According to RPBE//r²SCAN+rVV10, the etch step (*O)3SiF + HF(g) + HF(g) → (*O)2SiF2 + *OH + HF(g) (HF breaking the Si-O back bond, with a second HF as the proton's relay; once the site has reacted with 1 HF) on bare siloxane-reconstructed α-quartz SiO₂(0001) (1.44 nm² slab model) (remark: not checked against measurements) has an E(slab with both reactants co-adsorbed) − E(slab) − ΣE(isolated molecules) of -0.20 eV, a reaction energy from separated reactants to separated products of 0.44 eV, a reaction energy from separated reactants to separated products at the most favorable site found of -0.07 eV and a final-state energy relative to the separated reactants (products still adsorbed) of 0.37 eV.